With optPBE-vdW, we obtain for Cu3Zn (P6_3/mmc) a cell volume per atom of 12.7 Å3/atom.
With LDA, we obtain for MgPd5 (Cmmm) (at 1.5 GPa) a cell volume per atom of 14.2 Å3/atom.